Computed values

| Formula | Case | Method | Remark | Result |
|---|---|---|---|---|
| amorphous SiO2 with 4.1 OH per nm² | reaction [C2H2N3]* + Mo(CO)6 → [C2H2N3]Mo(CO)5* + CO at a full inhibitor layer of 1,2,4-triazole (bound by triazole + OH* → C2H2N3* + H2O; 3.4 per nm²), less one molecule per cell,, 1.45 nm² cell, gas at 10 Pa | transition-state theory on ωB97M-V//r2SCAN+rVV10 | not checked against measurements; from a constrained structure, not a true saddle; one patch of a glass that a learned potential made; the slab has a lower form; with estimated vibrations | Arrhenius activation energy Ea with the adsorbed state as initial state, T = 250 °C 1.47 eV; log10 of the forward rate constant from the adsorbed state (s⁻¹) at 250 °C -2.1; lg(k_rev/s⁻¹), T = 250 °C 2.5; log10 of the reaction probability at 250 °C -12.4 |
| amorphous Si3N4 film surface with NH2 and NH site densities of 4.3 and 4.3 nm⁻², respectively | reaction [C2H3O2]* + Mo(PhEt)2 → [C2H3O2]Mo(PhEt)* + PhEt (Mo(PhEt)2 = bis(ethylbenzene)molybdenum) at a full inhibitor layer of acetic acid (bound by AcOH + NH2* → C2H3O2* + NH3; 4.3 per nm²), less one molecule per cell,, 1.16 nm² surface unit cell, gas-phase pressure of 10 Pa | transition-state theory on rev-vdW-DF2//r2SCAN+rVV10 | not checked against measurements; from a constrained structure, not a true saddle; its edge-sharing tetrahedra may be unusually reactive; one patch of a glass that a learned potential made; the constraint may raise the top; the slab has a lower form; with estimated vibrations | Arrhenius activation energy Ea with the adsorbed state as initial state, T = 250 °C 1.93 eV; log10 of the forward rate constant from the adsorbed state (s⁻¹) at 250 °C -7.1; log10 of the reaction probability at 250 °C -17.9 |
| amorphous Al2O3 with 7.2 OH per nm² | reaction O-H* + MoO2Cl2 → O-MoO2Cl* + HCl at a full inhibitor layer of isopropanol (bound by iPrOH + OH* → C3H7O* + H2O; 3.6 per nm²), 1.11 nm² cell, gas at 10 Pa | transition-state theory on optB88-vdW//r2SCAN+rVV10 | not checked against measurements; one patch of a glass that a learned potential made; the slab has a lower form; with estimated vibrations | Arrhenius activation energy Ea with the adsorbed state as initial state, T = 400 °C 0.58 eV; log10 of the forward rate constant from the adsorbed state (s⁻¹) at 400 °C 8.9; lg(k_rev/s⁻¹), T = 400 °C 11.8; log10 of the reaction probability at 400 °C -5.4 |
| bare ruthenium(0001) | reaction Hf(MeCp)2Me(OMe) → C14H19HfO* + H* (by C-H scission; Hf(MeCp)2Me(OMe) = methoxo(methyl)bis(methylcyclopentadienyl)hafnium) at a full inhibitor layer of acetic acid (bound by AcOH → C2H3O2* + ½ H2; 7.6 per nm²), 1.57 nm² surface unit cell, gas-phase pressure of 10 Pa | transition-state theory on optB88-vdW//r2SCAN+rVV10 | not checked against measurements; from a constrained structure, not a true saddle; the inhibitors move aside, over an unknown barrier; with estimated vibrations | Arrhenius activation energy Ea with the adsorbed state as initial state, T = 250 °C 4.30 eV; log10 of the forward rate constant from the adsorbed state (s⁻¹) at 250 °C -30.9; log10 of the reaction probability at 250 °C -43.1 |
| bare TiN(100) | reaction [C4H9N]H* + Ru(EtCp)2 → [C4H9N]Ru(EtCp)* + EtCpH (Ru(EtCp)2 = bis(ethylcyclopentadienyl)ruthenium) at a full inhibitor layer of butylamine (bound by BuNH2 → C4H10N* + ½ H2; 5.6 per nm²), less one molecule per cell,, 1.78 nm² cell, gas at 10 Pa | transition-state theory on r2SCAN+rVV10 | not checked against measurements; a lower path may exist; from a constrained structure, not a true saddle; with estimated vibrations | Arrhenius activation energy Ea with the adsorbed state as initial state, T = 250 °C 6.17 eV; lg(A/s⁻¹) for the forward reaction of the adsorbed reactant, T = 250 °C 13.5; log10 of the forward rate constant from the adsorbed state (s⁻¹) at 250 °C -46.0; log10 of the reaction probability at 250 °C -56.7 |
| bare W(110) | reaction [C4H10O3P]H* + MoO2Cl2 → [C4H10O3P]MoOCl2(OH)* at a full inhibitor layer of butylphosphonic acid (bound by BuPO3H2 → PC4H10O3* + ½ H2; 5.4 per nm²), 1.48 nm² cell, gas at 10 Pa | transition-state theory on optB88-vdW//r2SCAN+rVV10 | not checked against measurements; the adsorbed precursor is ionized, so this holds only at about one per cell; with estimated vibrations | Arrhenius activation energy Ea with the adsorbed state as initial state, T = 400 °C 0.87 eV; log10 of the forward rate constant from the adsorbed state (s⁻¹) at 400 °C 5.1; log10 of the forward turnover frequency in s⁻¹ at 400 °C, neglecting the reverse reaction 0.2 |